DFT results

When the gas-phase reaction SiH2(NEt2)2 → SiH(NEt2) + HNEt2 is calculated with ωB97M(2)//PBE0-D3(BJ) (remark: not checked against measurements), the activation enthalpy at 298 K (one step) is 282.2 kJ/mol.
When wurtzite GaN alloyed with Ca and Ti at 16.7% and 16.7% of the cation sites, respectively (fully relaxed, single Ga₃₂Ca₈Ti₈N₄₈ SQS, single domain) is calculated with PBEsol (remark: the same calculation in r2SCAN+rVV10 missed its lab check), the piezoelectric constant d33 is 8.5 pm/V, the piezoelectric constant d31 is -3.7 pm/V, the piezoelectric constant d15 is -4.2 pm/V and the piezoelectric constant d33,f of a clamped film (along c) is 5.07 pm/V.
When a free-standing (111) slab of monoclinic (P21/c) HfO₂ with 5 cation layers (under -3% biaxial strain, clean surfaces) is calculated with r2SCAN+rVV10 (remark: not checked against measurements), the mean bond length in cation layer 1 (counted from the surface, mean of both faces) is 2.085 Å, the mean bond length in cation layer 2 (counted from the surface, mean of both faces) is 2.099 Å and the mean bond length in cation layer 3 (counted from the surface, mean of both faces) is 2.099 Å.
We ran r2SCAN + Landauer transport on Si substituting for Ti at the (131) twin boundary in C54 TiSi2 (1.37 solute atoms per nm², with a the shortest axis and c the longest) (remark: this method missed its lab check on pure metals' clean boundaries; may not be converged) and found that its specific resistance added to the clean boundary's is -0.14 fΩ m², its specific resistance is 1.81 fΩ m², its mean electron reflection probability is 53.0 % and its Landauer conductance per area is 0.2934 ×10¹⁵ S/m².